Task: estimate the r²SCAN result for Nb₂Co₂Ga [No. 71].
Answer: states at the Fermi level per eV per atom of its element (Nb 4d) 0.92, states at the Fermi level per eV per atom of its element (Co 3d) 0.84, states at the Fermi level per eV per atom of its element (Ga 4s) 0.039 and states at the Fermi level per eV per atom of its element (Ga 4p) 0.50

Task: estimate the r²SCAN result for AgGa6Al12 [R-3].
Answer: states at the Fermi level per eV per atom of its element (Ag 4d) 0.088, states at the Fermi level per eV per atom of its element (Ga 4s) 0.097, states at the Fermi level per eV per atom of its element (Ga 4p) 0.29 and states at the Fermi level per eV per atom of its element (Al 3p) 0.23

Q: What does r²SCAN give for SrCa₄Mg₂ [No. 65]?
A: The states at the Fermi level per eV per atom of its element (Sr 4d) is 1.35 and the states at the Fermi level per eV per atom of its element (Ca 3d) is 0.86.

Task: estimate the r²SCAN result for Zr3Cu [Imm2].
Answer: states at the Fermi level per eV per atom of its element (Zr 4d) 0.89 and states at the Fermi level per eV per atom of its element (Cu 3d) 0.11

Q: What does r²SCAN give for Nb₄V₂Si₃C₃ [No. 15]?
A: The states at the Fermi level per eV per atom of its element (Nb 4d) is 0.56, the states at the Fermi level per eV per atom of its element (V 3d) is 1.05, the states at the Fermi level per eV per atom of its element (Si 3p) is 0.20 and the states at the Fermi level per eV per atom of its element (C 2p) is 0.070.

Q: What does r²SCAN give for Ti₃NiRu₂ [No. 123]?
A: The states at the Fermi level per eV per atom of its element (Ti 3d) is 0.54, the states at the Fermi level per eV per atom of its element (Ni 3d) is 0.31 and the states at the Fermi level per eV per atom of its element (Ru 4d) is 0.15.

Task: estimate the r²SCAN+rVV10 result for Ba₄GaSb₄ [No. 137].
Answer: states at the Fermi level per eV per atom of its element (Ba 5d) 0.20, states at the Fermi level per eV per atom of its element (Ga 4s) 0.001, states at the Fermi level per eV per atom of its element (Ga 4p) 0.011, states at the Fermi level per eV per atom of its element (Sb 5s) 0.006 and states at the Fermi level per eV per atom of its element (Sb 5p) 1.05

Q: What does r²SCAN give for La3RuRh [P21/c]?
A: The states at the Fermi level per eV per atom of its element (La 5d) is 0.49, the states at the Fermi level per eV per atom of its element (La 4f) is 0.041, the states at the Fermi level per eV per atom of its element (Ru 4d) is 0.27 and the states at the Fermi level per eV per atom of its element (Rh 4d) is 0.18.

Q: What does r²SCAN give for TaPd₄Pt [No. 12]?
A: The states at the Fermi level per eV per atom of its element (Ta 5d) is 1.13, the states at the Fermi level per eV per atom of its element (Pd 4d) is 0.40 and the states at the Fermi level per eV per atom of its element (Pt 5d) is 0.68.

Q: What does r²SCAN give for CaCuP2 [Fmm2]?
A: The states at the Fermi level per eV per atom of its element (Ca 3d) is 0.20, the states at the Fermi level per eV per atom of its element (Cu 3d) is 0.34 and the states at the Fermi level per eV per atom of its element (P 3p) is 0.51.

Task: estimate the r²SCAN result for Hf₂NbRu₅B₂ [No. 127].
Answer: states at the Fermi level per eV per atom of its element (Hf 5d) 0.24, states at the Fermi level per eV per atom of its element (Nb 4d) 0.19, states at the Fermi level per eV per atom of its element (Ru 4d) 0.28 and states at the Fermi level per eV per atom of its element (B 2p) 0.14

Task: estimate the r²SCAN result for La3CoIn3Si2 [P-62m].
Answer: states at the Fermi level per eV per atom of its element (La 5d) 0.49, states at the Fermi level per eV per atom of its element (La 4f) 0.040, states at the Fermi level per eV per atom of its element (Co 3d) 0.40, states at the Fermi level per eV per atom of its element (In 5s) 0.013, states at the Fermi level per eV per atom of its element (In 5p) 0.12 and states at the Fermi level per eV per atom of its element (Si 3p) 0.080